Simulation summary

a free-standing (001) film of 6 cation layers cut from monoclinic (P21/c) HfO2, 2×1 cell, bare, doped with 1 Al for Hf and 1 F for O per 53 Å² cell, dopants in the outermost cation layer | r2SCAN+rVV10 (remark: not checked against measurements; includes a lasting rearrangement of the host) | shortest Al–F distance 4.15 Å | mean bond-vector change far from the dopant atoms 0.01 Å